compound & space group & functional & result \\
\hline
yttrium zirconate (Y2Zr2O7) & C2/m, no. 12 & DFT-r2SCAN & mean Bader charge (Y) 2.26 e; mean Bader charge (Zr) 2.59 e; mean Bader charge (O) -1.39 e \\
RuCuZnGa & Pmmm & DFT-r2SCAN & wavelength (dip in reflectance) 450 nm; reflectance (dip in reflectance) 37 % \\
La2Ni3Si & Fmmm, no. 69 & DFT-r2SCAN & colour CIELAB (L*) 81; colour CIELAB (a*) 2; colour CIELAB (b*) 5; colour CIELAB (C*) 6 \\
Cs2NbI4Cl2 & I4/mmm, no. 139 & DFT-HSE06 & calculated least direct gap 1.63 eV \\